Within HSE06 on r2SCAN+rVV10 geometries, wurtzite GaN with 8.33% Yb on the cation sublattice (unstressed, one Ga44Yb4N48 SQS, uniform polarity inversion across the flat-layer hexagonal state) (remark: not checked against measurements) is found to have a polarization reversal barrier of 418.5 meV per formula unit.

Within GGA-PBEsol, Ga,Ta-codoped polar orthorhombic Hf0.5Zr0.5O2 (Pca2₁) with 12.5% Ga and 12.5% Ta on the cation sites (zero stress, single Hf12Zr12Ga4Ta4O64 SQS, homogeneous polarization switching via Pbcm, O ions crossing the cation planes) (remark: not checked against measurements) is found to have a polarization reversal barrier of 134.4 meV per formula unit, an energy of the switched state referenced to the as-built state, dopants staying on the same sites of 1.8 meV per formula unit and a Ps along c (ΔP/2) of 78.6 μC cm⁻².

Within r2SCAN+rVV10, polar orthorhombic (Pca21) ZrO2 with Nb on 3.12% of the cation sites and N on 1.56% of the anion sites (σ = 0, one Zr31NbO63N SQS supercell, coherent polarization reversal with polar/spacer layer exchange) (remark: not checked against measurements; the band's highest image may be no saddle; another path to the same state is lower) is found to have a polarization reversal barrier of 102.3 meV per formula unit.

Within r²SCAN, polar o-phase HfO2 with Zr on 50% of cation sites, the dopants occupying neighbouring cation planes one after another, perpendicular to the Pca2_1 c axis (zero stress, Hf16Zr16O64 supercell, homogeneous polarization switching via the tetragonal phase) (remark: not checked against measurements) is found to have a polarization reversal barrier of 60.7 meV per formula unit, an energy of the switched state referenced to the as-built state, dopants staying on the same sites of 0.0 meV per formula unit and a Ps along c (ΔP/2) of 51.9 μC cm⁻².

polar orthorhombic (Pca21) ZrO2 with Gd on 3.12% of the cation sites and F on 1.56% of the anion sites (stress-free, one quasi-random Zr31GdO63F cell, uniform polarization reversal with oxygen crossing the cation planes, through Pbcm) was studied in GGA-PBEsol (remark: not checked against measurements), where its polarization reversal barrier equals 132.7 meV per formula unit, its energy of the switched state referenced to the as-built state, dopants staying on the same sites equals -0.1 meV per formula unit and its Ps along c (ΔP/2) equals 65.3 μC cm⁻².

Within r²SCAN, wurtzite GaN with 33.3% Sc on the cation sublattice (film orientation (0001), 0% biaxial strain, single quasi-random Ga32Sc16N48 supercell, lowest unconstrained path located for switching 48 formula units) (remark: not checked against measurements) is found to have a polarization reversal barrier of 83.4 meV per formula unit.

wurtzite GaN ((0001) film at -3% biaxial strain, uniform polarization reversal through the layered hexagonal structure) was studied in LDA (remark: not checked against measurements), where its polarization reversal barrier equals 717.5 meV per formula unit.

Ti-substituted Pca2₁ Hf0.5Zr0.5O2, 18.8% of cation sites (zero stress, single Hf13Zr13Ti6O64 SQS, homogeneous polarization switching via Pbcm, O ions crossing the cation planes) was studied in HSE06 on r2SCAN+rVV10 geometries (remark: not checked against measurements), where its polarization reversal barrier equals 134.1 meV per formula unit.

Ge-substituted Pca2₁ Hf0.5Zr0.5O2, 6.25% of cation sites (film orientation (001), biaxial strain -2%, one Hf15Zr15Ge2O64 SQS, switching path: uniform, polar ↔ spacer layer swap) was studied in LDA (remark: not checked against measurements), where its polarization reversal barrier equals 35.3 meV per formula unit, its energy of the switched state referenced to the as-built state, dopants staying on the same sites equals 0.5 meV per formula unit and its Ps along c (ΔP/2) equals 55.0 μC cm⁻².

the polar Pca2₁ phase of Hf0.5Zr0.5O2 with 6.25 cat.% Gd and compensating vacancies on 1.56% of O sites (film orientation (111), biaxial strain -2%, one Hf15Zr15Gd2O63 SQS, switching path: uniform, polar ↔ spacer layer swap) was studied in HSE06 on r2SCAN+rVV10 geometries (remark: not checked against measurements), where its polarization reversal barrier equals 39.7 meV per formula unit.

wurtzite AlN with Mg on 4.17% of the cation sites and O on 4.17% of the anion sites (stress-free, one quasi-random Al46Mg2N46O2 cell, lowest unconstrained path found for polarization reversal in 48 formula units) was studied in r²SCAN (remark: not checked against measurements), where its polarization reversal barrier equals 83.1 meV per formula unit.

ZrO2 (polar orthorhombic, Pca2_1) co-doped with Al on 6.25% and Ga on 6.25% of cation sites, with charge-compensating vacancies on 3.12% of the O sublattice (no applied stress, one quasirandom Zr28Al2Ga2O62 supercell, lowest-energy route found for polarity inversion of 32 f.u., path unconstrained) was studied in HSE06 on r2SCAN+rVV10 geometries (remark: not checked against measurements; the polar phase is strongly distorted; the saddle is unconfirmed), where its polarization reversal barrier equals 69.9 meV per formula unit.

HfO2 (polar orthorhombic, Pca2_1) co-doped with La on 12.5% and Ce on 6.25% of cation sites, with charge-compensating vacancies on 3.12% of the O sublattice (no applied stress, one quasirandom Hf26La4Ce2O62 supercell, lowest-energy route found for polarity inversion of 32 f.u., path unconstrained) was studied in HSE06 on r2SCAN+rVV10 geometries (remark: not checked against measurements; the polar phase is strongly distorted), where its polarization reversal barrier equals 17.2 meV per formula unit.

Within r²SCAN, the polar Pca2₁ phase of ZrO2 with 6.25 cat.% Sc and compensating vacancies on 1.56% of O sites (zero stress, single Zr30Sc2O63 SQS, homogeneous polarization switching via Pbcm, O ions crossing the cation planes) (remark: not checked against measurements) is found to have a polarization reversal barrier of 143.2 meV per formula unit, an energy of the switched state referenced to the as-built state, dopants staying on the same sites of 1.6 meV per formula unit and a Ps along c (ΔP/2) of 67.6 μC cm⁻².

wurtzite ZnO with indium substituted on 4.17% of cation sites and a compensating cation-vacancy concentration of 2.08% of cation sites (no applied stress, one quasirandom Zn45In2O48 supercell, lowest-energy route found for polarity inversion of 48 f.u., path unconstrained) was studied in r²SCAN (remark: not checked against measurements), where its polarization reversal barrier equals 48.4 meV per formula unit.

Within HSE06 on r2SCAN+rVV10 geometries, (Ca, Hf)-codoped w-AlN with Ca on 16.7% and Hf on 16.7% of cation sites (unstressed, one Al32Ca8Hf8N48 SQS, uniform polarity inversion across the flat-layer hexagonal state) (remark: not checked against measurements) is found to have a polarization reversal barrier of 161.2 meV per formula unit.

the polar Pca2₁ phase of HfO2 with 12.5 cat.% Bi and compensating vacancies on 3.12% of O sites (zero external stress, single Hf28Bi4O62 SQS cell, concerted ferroelectric switching via tetragonal geometry) was studied in HSE06 on r2SCAN+rVV10 geometries (remark: not checked against measurements), where its polarization reversal barrier equals 68.3 meV per formula unit.

Within LDA, polar orthorhombic (Pca21) ZrO2 with Y on 3.12% of the cation sites, Ga on 3.12% of the cation sites and compensating vacancies on 1.56% of the O sites (stress-free, one quasi-random Zr30YGaO63 cell, uniform polarization reversal with the polar and spacer layers swapping roles) (remark: not checked against measurements) is found to have a polarization reversal barrier of 28.3 meV per formula unit, an energy of the switched state referenced to the as-built state, dopants staying on the same sites of 15.6 meV per formula unit and a Ps along c (ΔP/2) of 49.9 μC cm⁻².

Ti-substituted Pca2₁ ZrO2, 6.25% of cation sites ((111) film, -1% biaxial strain, Zr30Ti2O64 SQS cell, homogeneous polarization switching via Pbcm with O crossing the cation planes) was studied in r2SCAN+rVV10 (remark: not checked against measurements), where its polarization reversal barrier equals 110.3 meV per formula unit, its energy of the switched state referenced to the as-built state, dopants staying on the same sites equals -1.9 meV per formula unit, its Ps along c (ΔP/2) equals 66.4 μC cm⁻² and its out-of-plane Ps equals 39.2 μC cm⁻².

Within r²SCAN, the polar Pca2₁ phase of ZrO2 with 6.25 cat.% Y and compensating vacancies on 1.56% of O sites (Zr30Y2O63 SQS (one configuration), (111) film strained biaxially by +1%, collective polarization reversal, o-t-o path) (remark: not checked against measurements) is found to have a polarization reversal barrier of 27.4 meV per formula unit, an energy of the switched state referenced to the as-built state, dopants staying on the same sites of 12.6 meV per formula unit and a Ps along c (ΔP/2) of 43.6 μC cm⁻².

Within GGA-PBEsol, (Zn, Si)-codoped w-Al0.75Sc0.25N with Zn on 2.08% and Si on 2.08% of cation sites (no applied stress, one quasirandom Al34Sc12SiZnN48 supercell, lowest-energy route found for polarity inversion of 48 f.u., path unconstrained) (remark: not checked against measurements) is found to have a polarization reversal barrier of 71.2 meV per formula unit.

(Zn, Ti)-codoped w-GaN with Zn on 8.33% and Ti on 8.33% of cation sites (no applied stress, one quasirandom Ga40Zn4Ti4N48 supercell, lowest-energy route found for polarity inversion of 48 f.u., path unconstrained) was studied in LDA (remark: not checked against measurements), where its polarization reversal barrier equals 104.2 meV per formula unit.

Within HSE06 on r2SCAN+rVV10 geometries, polar orthorhombic (Pca21) HfO2 with Al on 6.25% of the cation sites and F on 3.12% of the anion sites (zero stress, single Hf30Al2O62F2 SQS, homogeneous polarization switching via Pbcm, O ions crossing the cation planes) (remark: not checked against measurements) is found to have a polarization reversal barrier of 182.0 meV per formula unit.

Within r2SCAN+rVV10, polar orthorhombic (Pca21) HfO2 with Al on 6.25% of the cation sites and compensating vacancies on 1.56% of the O sites ((111) film at -1% biaxial strain, one quasi-random Hf30Al2O63 cell, uniform polarization reversal with oxygen crossing the cation planes, through Pbcm) (remark: not checked against measurements) is found to have a polarization reversal barrier of 147.2 meV per formula unit, an energy of the switched state referenced to the as-built state, dopants staying on the same sites of 10.7 meV per formula unit, a Ps along c (ΔP/2) of 71.6 μC cm⁻² and an out-of-plane Ps of 42.3 μC cm⁻².

Within r²SCAN, wurtzite AlN with 4.17% Sc on the cation sublattice (no applied stress, one quasirandom Al46Sc2N48 supercell, lowest-energy route found for polarity inversion of 48 f.u., path unconstrained) (remark: not checked against measurements) is found to have a polarization reversal barrier of 84.1 meV per formula unit.

Ti-substituted Pca2₁ Hf0.5Zr0.5O2, 6.25% of cation sites (film orientation (111), -1% biaxial strain, single quasi-random Hf15Zr15Ti2O64 supercell, lowest unconstrained path located for switching 32 formula units) was studied in LDA (remark: not checked against measurements), where its polarization reversal barrier equals 37.6 meV per formula unit.

Within r2SCAN+rVV10, Hf0.5Zr0.5O2 (polar orthorhombic, Pca2_1) co-doped with Al on 12.5% and Ti on 6.25% of cation sites, with charge-compensating vacancies on 3.12% of the O sublattice (no applied stress, one quasirandom Hf13Zr13Al4Ti2O62 supercell, lowest-energy route found for polarity inversion of 32 f.u., path unconstrained) (remark: not checked against measurements; a more distorted form of the stress-free polar phase is lower) is found to have a polarization reversal barrier of 11.2 meV per formula unit.

Within GGA-PBEsol, wurtzite AlN with 41.7% Sc on the cation sublattice ((0001)-oriented film at -2% epitaxial strain, biaxial, one Al28Sc20N48 special quasirandom structure, uniform switching through the hexagonal layered (h-BN-type) phase) (remark: not checked against measurements) is found to have a polarization reversal barrier of 254.7 meV per formula unit and an energy of the switched state referenced to the as-built state, dopants staying on the same sites of -2.4 meV per formula unit.

Within HSE06 on r2SCAN+rVV10 geometries, polar orthorhombic (Pca21) HfO2 ((011) film at +1% biaxial strain, lowest unconstrained path found for polarization reversal in 32 formula units) (remark: not checked against measurements; the saddle is unconfirmed) is found to have a polarization reversal barrier of 42.3 meV per formula unit.

Within r²SCAN, polar orthorhombic (Pca21) Hf0.5Zr0.5O2 with La on 6.25% of the cation sites and compensating vacancies on 1.56% of the O sites (stress-free, one quasi-random Hf15Zr15La2O63 cell, uniform polarization reversal through the tetragonal structure) (remark: not checked against measurements; the tetragonal structure is distorted) is found to have a polarization reversal barrier of 55.0 meV per formula unit, an energy of the switched state referenced to the as-built state, dopants staying on the same sites of 42.7 meV per formula unit and a Ps along c (ΔP/2) of 45.5 μC cm⁻².

polar orthorhombic (Pca21) HfO2 with Y on 12.5% of the cation sites and F on 6.25% of the anion sites (no applied stress, one quasirandom Hf28Y4O60F4 supercell, lowest-energy route found for polarity inversion of 32 f.u., path unconstrained) was studied in GGA-PBEsol (remark: not checked against measurements), where its polarization reversal barrier equals 57.3 meV per formula unit.

Ce-substituted Pca2₁ ZrO2, 6.25% of cation sites (zero external stress, single Zr30Ce2O64 SQS cell, concerted ferroelectric switching via tetragonal geometry) was studied in GGA-PBEsol (remark: not checked against measurements), where its polarization reversal barrier equals 31.5 meV per formula unit, its energy of the switched state referenced to the as-built state, dopants staying on the same sites equals 2.5 meV per formula unit and its Ps along c (ΔP/2) equals 51.5 μC cm⁻².